DFT results

tetragonal BeTe [P4_2/mnm] | HSE06 hybrid DFT | calculated band gap: 2.7 eV; vs experiment: BeTe (zinc blende, F-43m): band gap = 2.8 eV (300 K, indirect, optical reflection)
hexagonal YRu2Ga3 [P6/mmm] | DFT-LDA | calculated band gap: 0.0 eV